First-principles data

asymmetric 24.7° tilt grain boundary about [110], (-6 6 5)/(-7 7 1) in bcc Mo by DFT (r2SCAN) => largest interstitial void radius (void center to nearest nucleus) 2.15 angstrom
Σ57 (871)[-111] symmetric tilt grain boundary in fcc Rh by DFT (r2SCAN) (remark: a lower structure may exist; may depend on the cell's size) => largest interstitial void radius, measured to the nearest nucleus 2.10 angstrom
the Σ5 (210)[001] symmetric tilt grain boundary in CsCl-type RhAl by DFT (r2SCAN) => largest interstitial void radius, measured to the nearest nucleus 2.11 angstrom
asymmetric Σ3 [1-10] tilt boundary with (22-1) and (001) boundary planes in RuAl with the CsCl structure by DFT (r2SCAN) => largest interstitial void radius, measured to the nearest nucleus 2.09 angstrom
Σ9 (221)[1-10] symmetric tilt grain boundary in bcc Ta by DFT (r2SCAN) (remark: may depend on the cell's size) => largest interstitial void radius, measured to the nearest nucleus 2.12 angstrom
the (30-32)[1-210] symmetric tilt grain boundary in hcp Ru by DFT (r2SCAN) => largest interstitial void radius, measured to the nearest nucleus 2.12 angstrom
Σ85 (760)[001] symmetric tilt grain boundary in fcc Al by DFT (r2SCAN) (remark: may depend on the cell's size) => largest interstitial void radius, measured to the nearest nucleus 2.25 angstrom
Σ15 (5-12)[11-2] symmetric tilt grain boundary in bcc W by DFT (r2SCAN) => largest interstitial void radius, measured to the nearest nucleus 2.23 angstrom
the (212) twin boundary in MnP-type NiSi by DFT (r2SCAN) => largest interstitial void radius, measured to the nearest nucleus 2.21 angstrom
(31-44) twin boundary in MoP of WC structure type by DFT (r2SCAN) => largest interstitial void radius, measured to the nearest nucleus 2.20 angstrom
the (10-12)[1-210] symmetric tilt grain boundary in hcp Os by DFT (r2SCAN) => largest interstitial void radius, measured to the nearest nucleus 1.91 angstrom
asymmetric 45.0° grain boundary (4 -4 1)/(-1 -14 10) (Σ99) in fcc Ir by DFT (r2SCAN) => largest interstitial void radius (void center to nearest nucleus) 2.32 angstrom